At the HSE06 hybrid DFT level, interstitial O near the interface of SiO2 on Si3N4 (1.5 Å into the amorphous Si3N4 from interface 2, bonded to 3 Si at charge +2, bonded to 2 Si at charge -2) (remark: one site in one model; one charge is only metastable; the glass itself may hold the carrier; includes a wider rearrangement of the stack; the defect moves or rebonds away from this site; this method missed its lab check) shows a transition level above valence band of amorphous Si3N4 (+2/+1) of -0.12 eV, a transition level below conduction band of amorphous Si3N4 (+2/+1) of 4.56 eV, a transition level above valence band of amorphous SiO2 (+2/+1) of 2.21 eV and a transition level below conduction band of amorphous SiO2 (+2/+1) of 5.26 eV.

At the HSE06 hybrid DFT level, H_i near the a-Al2O3/a-Si3N4 interface (z = 4.6 Å into a-Al2O3 (z = 0 at interface 1), nearest bonded atoms 1 O at q = +1 and 1 Al at q = -1) (remark: one site in one model; a metastable level; the H stays a proton, with its electrons on the stack's own atoms; its depth differs with its charge; this method missed its lab check) shows a transition level above valence band of amorphous Si3N4 (+1/0) of 2.76 eV, a transition level below conduction band of amorphous Si3N4 (+1/0) of 1.68 eV, a transition level above valence band of amorphous Al2O3 (+1/0) of 5.17 eV and a transition level below conduction band of amorphous Al2O3 (+1/0) of 0.26 eV.